First-principles data

Within r²SCAN+rVV10//rev-vdW-DF2, NO adlayer on Si-terminated NiSi$_2$(111) (simulation cell of 1.15 nm² in the surface plane) (remark: not checked against measurements; the surface itself rearranges; at best metastable in rev-vdW-DF2; lies above a mixture of thinner and denser layers in rev-vdW-DF2; may be too high, as it was run without spin) is found to have a mean adsorption energy per adsorbate (negative if bound) (9.5 per nm²) of -1.87 eV.
A Mo atom (bonded to 6 F, and to 2 Si of the surface) of intact adsorbed MoF6 on bare C54-TiSi2(001) (coverage 0.64 per nm²) was studied in PBEsol ΔSCF on r²SCAN+rVV10 geometries (remark: not checked against measurements; the thin slab distorts; the surface is metastable, as it has a lower form; partly dissociated, with a bond stretched by over 18%; at best metastable, as a reacted form is lower; a bond of the surface opens; less sure for a transition metal in a compound), where its core-level Mo 3d5/2 binding-energy shift (relative to Mo bonded to 6 F in gaseous MoF6, after adding the adsorbate-free surface's work function) equals -9.95 eV.
Within optB88-vdW on rev-vdW-DF2 geometries, an ordered monolayer of the phosphonic acid C8H19O3P (R-PO(OH)2 → RPO3H* + ½ H2, R = octyl) on bare Cu(111) (4.55 molecules per nm², 1 per cell) (remark: this kind of calculation missed its lab check; such changes were mostly too negative; noisy by about 0.05 eV) is found to have a change in work function on coating of -1.08 eV.
An O atom (bonded to 1 In, 1 Ga and 1 Zn; 3.42 Å from the defect) at an O vacancy (charge 0; the missing O was bonded to 1 Ga and 3 Zn; nearest metals Zn at 1.7 Å, Ga at 1.8 Å, Zn at 2.2 Å, Zn at 3.3 Å and Zn at 3.5 Å) in amorphous InGaZnO$_4$ with a low mass density of 5.53 g cm⁻³ was studied in LAK on r²SCAN geometries (remark: such values missed their lab check; a learned potential made the glass), where its quadrupole coupling C_Q of ¹⁷O equals 4.31 MHz.
Mn on B's site in h-BN (P63/mmc) was studied in HSE, where its distance from the Mn atom to its nearest neighbour, N (charge +1) equals 1.76 Å, its displacement of the Mn atom from the lattice site (charge +1) equals 0.95 Å, its distance from the Mn atom to its nearest neighbour, N (charge 0) equals 1.80 Å, its displacement of the Mn atom from the lattice site (charge 0) equals 1.04 Å, its distance from the Mn atom to its nearest neighbour, N (charge -1) equals 1.92 Å and its displacement of the Mn atom from the lattice site (charge -1) equals 1.15 Å.
filled skutterudite LaOs4P12 (Im-3) (r2SCAN structure) was studied in r²SCAN with spin–orbit coupling, where its product ρλ of resistivity and mean free path (constant mean free path) equals 41.9 ×10⁻¹⁶ Ω m².
Within RPBE//rev-vdW-DF2, the reaction C2H5* → CH3CH* + H* on Si-terminated PtSi(011) (axes b < a < c) (remark: not checked against measurements) is found to have a reaction energy (each species adsorbed separately) of 0.92 eV.
Within one-shot HSE06 on r²SCAN+rVV10 orbitals and geometries, a free-standing (111) film of 2 cation layers cut from polar orthorhombic (Pca21) Hf0.5Zr0.5O2 (polar axis c, Hf and Zr in alternate planes, with 4 H2O taken up on each face per 45 Å² cell) (remark: the same calculation in r2SCAN+rVV10 missed its lab check; includes the effect of the field from its faces' net charge) is found to have an energy change from the bare film (per H2O taken up, negative if favorable) of -0.971 eV.
Within PBE0-D3(BJ), the gas-phase reaction AlH3(NEtMe2) → AlH(NEtMe2) + H2 (remark: not checked against measurements) is found to have an activation enthalpy at 298 K (one step) of 252.9 kJ/mol and an activation entropy at 298 K and 1 bar (one step) of -2 J/(mol K).
The reaction SnCl4 → SnCl3* + Cl* (opening one of the surface's Si-O bonds) on dried amorphous SiO2, with strained, exposed Si and 1.4 free OH per nm² (1.45 nm² cell) was studied in rev-vdW-DF2//r²SCAN+rVV10 (remark: not checked against measurements; one patch of a glass that a learned potential made; the slab has a lower form), where its reaction energy (from the separated reactants to the adsorbed products) equals -2.14 eV.
A Pd interstitial in AlN (minimum-energy geometry along the jump path) was studied in GGA-PBEsol (remark: not checked against measurements), where its relaxation volume (charge 0) equals 16.9 Å³.
Within r²SCAN+rVV10, a free-standing (100) film of 5 cation layers cut from body-centred tetragonal (P42/mnm) GaN (hkl relative to a 5.5 Å × 5.5 Å × 3.2 Å cell, unpassivated) (remark: not checked against measurements) is found to have a mean bond length of N bound to 3 cations (at the surface) of 1.85 Å, a mean Bader charge of N bound to 3 cations (at the surface) of -1.56 e, a mean bond length of N bound to 4 cations (at the surface) of 1.95 Å and a mean Bader charge of N bound to 4 cations (at the surface) of -1.61 e.
Within r²SCAN ΔSCF, substitutional N next to a C interstitial in Si (charge -1, atom: Si with 1 N at 1.76 Å, 1 C at 1.94 Å and 2 Si at 2.38 to 2.65 Å, 1.8 Å from the defect) (remark: such values missed their lab check; one k-point can split like atoms by about 0.3 eV; the frozen core may make Si's shifts 10 to 20% too large) is found to have a core-level Si 2p binding-energy shift (relative to the perfect crystal) of -0.17 eV, an initial-state part of the Si 2p shift (relative to the perfect crystal) of 0.02 eV and a final-state (screening) part of the Si 2p shift (relative to the perfect crystal) of -0.19 eV.
A Ga atom (bonded to 5 O at 1.90 to 2.01 Å) (the lower in coupling of 2 such) in amorphous form of Ga$_2$O$_3$ (pristine, quenched model 4) was studied in r²SCAN with semicore states (remark: such values missed their lab check; a learned potential made the glass), where its quadrupole coupling C_Q of ⁷¹Ga equals 11.7 MHz.
V_O + Cl near the interface of a-Al$_2$O$_3$ on bixbyite In$_2$O$_3$(001) (a-Al$_2$O$_3$ side of interface 1, d = 1.9 Å) was studied in HSE (remark: one site in one model), where its net spin moment (charge state +1) equals 0.00 μB, its length of the Cl atom's shortest bond, to Al (charge state +1) equals 2.191 Å and its intrinsic atomic orbital (IAO) charge of the Cl atom (charge state +1) equals -0.14 e.
Within HSE06-D3(BJ)//r²SCAN+rVV10, MoO2Cl2 adsorbed on a full inhibitor layer of butanethiol (bound by BuSH → C4H9S* + H*; 0.8 per nm²) on bare amorphous HfO2 (1.19 nm² cell) (remark: not checked against measurements; one patch of a glass that a learned potential made) is found to have a molecular adsorption energy (negative if bound) of -2.63 eV.